Computed values

compound; space group; case; functional; result
Ta2MoLi; P4/mmm; on the lattice of Ta2MoZn; r2SCAN meta-GGA; "bulk resistivity × MFP, basal plane 8.063 10⁻¹⁶ Ω m²; ρ_0λ along c 10.80 10⁻¹⁶ Ω m²"
Hf4RhAu; P4/mmm; -; GGA-PBEsol; "bulk resistivity × MFP, basal plane 12.56 10⁻¹⁶ Ω m²; ρ_0λ along c 29.77 10⁻¹⁶ Ω m²; Poisson's ratio (Hill) 0.323; aggregate compressional wave velocity V_P 3.984 km/s; v_t (polycrystal) 2.038 km/s; Debye characteristic temperature from elastic data 254.7 K"
La2Rh3Zn; R-3m; -; GGA-PBEsol; "bulk resistivity × MFP, basal plane 16.15 10⁻¹⁶ Ω m²; ρ_0λ along c 12.67 10⁻¹⁶ Ω m²; Poisson's ratio (Hill) 0.361; aggregate compressional wave velocity V_P 4.263 km/s; v_t (polycrystal) 1.988 km/s; Debye characteristic temperature from elastic data 252.9 K"
tetragonal NbPdAl intermetallic; I4mm; -; r2SCAN meta-GGA; "bulk resistivity × MFP, basal plane 13.90 10⁻¹⁶ Ω m²; ρ_0λ along c 28.88 10⁻¹⁶ Ω m²"
tetragonal AgCuZnAl intermetallic; P4mm; -; r2SCAN meta-GGA; "bulk resistivity × MFP, basal plane 10.89 10⁻¹⁶ Ω m²; ρ_0λ along c 14.40 10⁻¹⁶ Ω m²"
trigonal MgIr2Sn2 intermetallic; P-3m1; -; GGA-PBEsol; "bulk resistivity × MFP, basal plane 11.27 10⁻¹⁶ Ω m²; ρ_0λ along c 19.54 10⁻¹⁶ Ω m²; Poisson's ratio (Hill) 0.320; aggregate compressional wave velocity V_P 4.328 km/s; v_t (polycrystal) 2.227 km/s; Debye characteristic temperature from elastic data 280.0 K"
trigonal ZnLaNi2As2 (zinc lanthanum nickel arsenide); P-3m1; -; GGA-PBEsol; "bulk resistivity × MFP, basal plane 15.27 10⁻¹⁶ Ω m²; ρ_0λ along c 16.07 10⁻¹⁶ Ω m²; Poisson's ratio (Hill) 0.339; aggregate compressional wave velocity V_P 4.715 km/s; v_t (polycrystal) 2.327 km/s; Debye characteristic temperature from elastic data 306.4 K"
tetragonal ScHfP2 (scandium hafnium phosphide); P4/mmm; -; r2SCAN meta-GGA; "bulk resistivity × MFP, basal plane 13.96 10⁻¹⁶ Ω m²; ρ_0λ along c 13.04 10⁻¹⁶ Ω m²"
Ba2CaAl; P4mm; -; r2SCAN meta-GGA; "bulk resistivity × MFP, basal plane 21.04 10⁻¹⁶ Ω m²; ρ_0λ along c 35.41 10⁻¹⁶ Ω m²"
B1 cadmium selenide; -; +2% isotropic strain within the (001) plane; GGA-PBEsol; "bulk resistivity × MFP, basal plane 53.52 10⁻¹⁶ Ω m²; ρ_0λ along c 33.72 10⁻¹⁶ Ω m²; strain energy 6.873 meV per atom; average in-plane normal stress (+ tensile, − compressive) 2.404 GPa"
rhombohedral Hf2V3Rh intermetallic; R-3m; -; GGA-PBEsol; "bulk resistivity × MFP, basal plane 20.14 10⁻¹⁶ Ω m²; ρ_0λ along c 15.28 10⁻¹⁶ Ω m²; Poisson's ratio (Hill) 0.337; aggregate compressional wave velocity V_P 5.078 km/s; v_t (polycrystal) 2.517 km/s; Debye characteristic temperature from elastic data 335.6 K"
tetragonal CaRhN (calcium rhodium nitride); P4/mmm; -; r2SCAN+D3(BJ)-ATM+SOC; "bulk resistivity × MFP, basal plane 52.82 10⁻¹⁶ Ω m²; ρ_0λ along c 4.202 10⁻¹⁶ Ω m²"
tetragonal ScIn3 intermetallic; I4/mmm; fixed YIn3 cell; r2SCAN meta-GGA; "bulk resistivity × MFP, basal plane 12.05 10⁻¹⁶ Ω m²; ρ_0λ along c 10.00 10⁻¹⁶ Ω m²"
SrCa2Ga; P4/mmm; -; GGA-PBEsol; "bulk resistivity × MFP, basal plane 19.03 10⁻¹⁶ Ω m²; ρ_0λ along c 13.81 10⁻¹⁶ Ω m²; Poisson's ratio (Hill) 0.236; aggregate compressional wave velocity V_P 3.799 km/s; v_t (polycrystal) 2.234 km/s; Debye characteristic temperature from elastic data 227.1 K"
hexagonal LaRu2Ga3 intermetallic; P6/mmm; -; GGA-PBEsol; "bulk resistivity × MFP, basal plane 19.78 10⁻¹⁶ Ω m²; ρ_0λ along c 8.332 10⁻¹⁶ Ω m²; Poisson's ratio (Hill) 0.329; aggregate compressional wave velocity V_P 4.811 km/s; v_t (polycrystal) 2.430 km/s; Debye characteristic temperature from elastic data 312.5 K"
hexagonal VSe (vanadium monoselenide); P-6m2; -; GGA-PBEsol; "bulk resistivity × MFP, basal plane 12.63 10⁻¹⁶ Ω m²; ρ_0λ along c 7.734 10⁻¹⁶ Ω m²"
tetragonal TaTi3 intermetallic; I4/mmm; -; r2SCAN meta-GGA; "bulk resistivity × MFP, basal plane 6.683 10⁻¹⁶ Ω m²; ρ_0λ along c 6.396 10⁻¹⁶ Ω m²"
tetragonal CuZn3 intermetallic; I4/mmm; -; GGA-PBEsol; "bulk resistivity × MFP, basal plane 8.477 10⁻¹⁶ Ω m²; ρ_0λ along c 8.728 10⁻¹⁶ Ω m²"
TaPd2; I4/mmm; -; r2SCAN meta-GGA; "bulk resistivity × MFP, basal plane 14.85 10⁻¹⁶ Ω m²; ρ_0λ along c 14.89 10⁻¹⁶ Ω m²"
SrYSi; P4/nmm; -; GGA-PBEsol; "bulk resistivity × MFP, basal plane 19.36 10⁻¹⁶ Ω m²; ρ_0λ along c 23.60 10⁻¹⁶ Ω m²; Poisson's ratio (Hill) 0.307; aggregate compressional wave velocity V_P 4.132 km/s; v_t (polycrystal) 2.180 km/s; Debye characteristic temperature from elastic data 235.1 K"
rock-salt ZrN; Fm-3m; +3% uniaxial strain along [111]; AM05; "bulk resistivity × MFP, basal plane 6.898 10⁻¹⁶ Ω m²; ρ_0λ along c 6.992 10⁻¹⁶ Ω m²; strain energy 10.36 meV per atom; uniaxial stress (tension positive) 9.806 GPa"
LiRu; P-6m2; -; r2SCAN meta-GGA; "bulk resistivity × MFP, basal plane 3.668 10⁻¹⁶ Ω m²; ρ_0λ along c 784.7 10⁻¹⁶ Ω m²"
face-centered tetragonal indium; -; under uniaxial strain of +2% in the [001] direction; DFT-LDA; "bulk resistivity × MFP, basal plane 7.678 10⁻¹⁶ Ω m²; ρ_0λ along c 7.456 10⁻¹⁶ Ω m²"
tetragonal Zr2Al intermetallic; I4/mmm; -; r2SCAN meta-GGA; "bulk resistivity × MFP, basal plane 9.500 10⁻¹⁶ Ω m²; ρ_0λ along c 19.15 10⁻¹⁶ Ω m²"
tetragonal NiCu intermetallic; I41/amd; -; r2SCAN meta-GGA; "bulk resistivity × MFP, basal plane 11.73 10⁻¹⁶ Ω m²; ρ_0λ along c 11.53 10⁻¹⁶ Ω m²"
tetragonal TaPd intermetallic; P4/nmm; -; GGA-PBEsol; "bulk resistivity × MFP, basal plane 9.696 10⁻¹⁶ Ω m²; ρ_0λ along c 18.30 10⁻¹⁶ Ω m²"
trigonal Ta2CN; P3m1; -; r2SCAN+D3(BJ); "bulk resistivity × MFP, basal plane 13.64 10⁻¹⁶ Ω m²; ρ_0λ along c 8.812 10⁻¹⁶ Ω m²"
PdAu; P-3m1; -; r2SCAN meta-GGA; "bulk resistivity × MFP, basal plane 7.735 10⁻¹⁶ Ω m²; ρ_0λ along c 14.86 10⁻¹⁶ Ω m²"
tetragonal Ag4SnSb (silver tin antimonide); P4mm; -; r2SCAN meta-GGA; "bulk resistivity × MFP, basal plane 12.08 10⁻¹⁶ Ω m²; ρ_0λ along c 20.85 10⁻¹⁶ Ω m²; Poisson's ratio (Hill) 0.404; aggregate compressional wave velocity V_P 3.324 km/s; v_t (polycrystal) 1.337 km/s; Debye characteristic temperature from elastic data 163.9 K"
rhombohedral Zr2CO; R-3m; -; r2SCAN meta-GGA; "bulk resistivity × MFP, basal plane 9.543 10⁻¹⁶ Ω m²; ρ_0λ along c 30.38 10⁻¹⁶ Ω m²"
tetragonal Sc2HfGa intermetallic; P4/mmm; -; SG4; "bulk resistivity × MFP, basal plane 10.91 10⁻¹⁶ Ω m²; ρ_0λ along c 19.63 10⁻¹⁶ Ω m²"
tetragonal PtAu intermetallic; P4/nmm; -; SG4; "bulk resistivity × MFP, basal plane 6.894 10⁻¹⁶ Ω m²; ρ_0λ along c 10.78 10⁻¹⁶ Ω m²"